When C2H2* → 2 CH* on Ru(10-11) is calculated with rev-vdW-DF2 (remark: this method missed its lab check), the activation barrier from the adsorbed reactant is 0.38 eV and the energy of the transition state relative to the gas-phase reactant is -3.03 eV.